Computed values

formula & system & functional & remark & result \\
\hline
a-InGaZnO4 (cooling rate 270 K/ps) & random O atom, pristine structure & r²SCAN with half a core hole & such values missed their lab check; a learned potential made the glass & centroid energy Ec of the O K-edge X-ray absorption spectrum (integration window 528–548 eV, 1 eV broadening, measured ZnO peak as energy calibrant, largest value for 32 sites) 539.18 eV; 1σ(E_centroid) for O K-edge XAS over 32 sites 0.28 eV; spectral centroid Ec of the O K-edge absorption over 528–548 eV at 1 eV broadening, calibrated using the measured ZnO peak and averaged over the 5 sites with 2 In + 1 Ga coordination 538.64 eV; spectral centroid Ec of the O K-edge absorption over 528–548 eV at 1 eV broadening, calibrated using the measured ZnO peak and averaged over the 3 sites with 1 In + 2 Ga coordination 538.85 eV; center of gravity of the O K-edge absorption from 528 to 548 eV (mean of the 5 sites coordinated to 1 In, 1 Ga and 1 Zn, with 1 eV broadening, energy scale calibrated to the measured ZnO peak) 538.84 eV; center of gravity of the O K-edge absorption from 528 to 548 eV (mean of the 3 sites coordinated to 1 In, 1 Ga and 2 Zn, with 1 eV broadening, energy scale calibrated to the measured ZnO peak) 538.95 eV \\
amorphous In-Ga-Zn-O (In:Ga:Zn = 1:3:2) & O atom (of those within 4 Å) whose 1s level changes most at an O vacancy (charge 0) & LAK with a full core hole on r²SCAN geometries & such values missed their lab check; a learned potential made the glass & spectral centroid Ec of the O K-edge absorption over 528–548 eV at 1 eV broadening, calibrated using the measured ZnO peak and averaged over the 4 sites with 2 Ga + 1 Zn coordination 538.75 eV; spectral centroid Ec of the O K-edge absorption over 528–548 eV at 1 eV broadening, calibrated using the measured ZnO peak and averaged over the 3 sites with 1 Ga + 3 Zn coordination 538.72 eV; spectral centroid Ec of the O K-edge absorption over 528–548 eV at 1 eV broadening, calibrated using the measured ZnO peak and averaged over the 3 sites with 1 In + 2 Ga coordination 538.51 eV; center of gravity of the O K-edge absorption from 528 to 548 eV (mean of the 3 sites coordinated to 1 In, 2 Ga and 1 Zn, with 1 eV broadening, energy scale calibrated to the measured ZnO peak) 538.62 eV; O K-edge onset shift relative to the same atom without the defect, averaged over 16 sites -0.18 eV; shift of the O K-edge absorption threshold with respect to the same atom in the absence of the defect, minimum across 16 sites -0.74 eV \\